Calculated properties

| formula | space group | functional | net magnetization [μ_B/atom] |
|---|---|---|---|
| uranium gold silicide (UAu2Si2) | I4/mmm, #139 | PBEsol | 0.00 |